Simulation summary

crystal & symmetry & system & method & remark & result \\
\hline
orthorhombic BaCaZnSb$_{2}$ & Cmc2$_{1}$ & neutral Sb vacancy ($\mathrm{V_{Sb}}$) (8-fold site), relative to the pure elements, supercell of 30 atoms & hybrid DFT (HSE06) & doubtful: it includes the strain energy of another functional's geometry & E$_{form}$ 3.17 eV \\
rhombohedral Cd$_{7}$Se$_{5}$Te$_{2}$ & R3m & neutral Cd-on-Te antisite defect ($\mathrm{Cd_{Te}}$) (site 2 of 2), 42-atom supercell & CAM-B3LYP & - & calculated widest gap in the density of states around E$_{F}$ 2.815 eV; calculated E$_{gap}$ (HOMO-LUMO) 2.815 eV \\
RhCoZnGa & F-43m & Hg substituting for Ga, 1 in 8 & DFT (PBEsol) & - & electronic density of states near the Fermi level (within about 0.4 eV) 0.721 states/eV per atom \\
hexagonal ordered Mg$_{0.875}$Zn$_{0.125}$ & P$\bar{6}$m2 & neutral Zn vacancy ($\mathrm{V_{Zn}}$), 48-atom supercell & rVV10 & doubtful & electronic density of states near the Fermi level (within about 0.4 eV) 0.344 states/eV per atom \\
orthorhombic ordered InP$_{0.4}$Sb$_{0.6}$ (0 1 0) & Immm & 8.7 Å thin film & r²SCAN+SOC & doubtful: it includes the strain energy of another functional's geometry & specific surface energy 0.39 J/m² \\
HfAgZn14 & Amm2 & - & v2-sregTM & - & electronic density of states near the Fermi level (within about 0.4 eV) 0.299 states/eV per atom \\
BaPdS$_{2}$ & - & film with its surfaces parallel to the (110) planes, roughly 11 angstroms thick & TASK & - & electron affinity 2.45 eV \\
tetragonal HfNb$_{2}$Mo (1 1 0) & P4/mmm & 9.1 Å thin film & DFT (r2SCAN) & - & specific surface energy 2.11 J/m² \\
AuPS$_{2}$ & - & neutral P vacancy ($\mathrm{V_{P}}$) in a sheet, 32-atom supercell & DFT (LDA) & doubtful & electron affinity 5.55 eV \\
tetragonal ordered CdSe$_{0.25}$Te$_{0.75}$ & P$\bar{4}$m2 & neutral Te vacancy ($\mathrm{V_{Te}}$) (site 2 of 2), 32-atom supercell & DFT (PBEsol) & - & mean outward relaxation of the nearest neighbours around the defect -0.345 Å; largest host-atom relaxation distance 1.082 Å \\
Rh4Zn3Sb & I4/mmm & (100) surface, 8.6 Å film & DFT (r2SCAN) & - & electronic density of states near the Fermi level (within about 0.2 eV) 0.452 states/eV per atom \\
orthorhombic LaYAuSi$_{3}$ & Fmmm & neutral Si-on-Au antisite defect ($\mathrm{Si_{Au}}$), 24-atom supercell & DFT (r2SCAN) & - & mean outward relaxation of the nearest neighbours around the defect -0.032 Å; largest host-atom relaxation distance 0.103 Å \\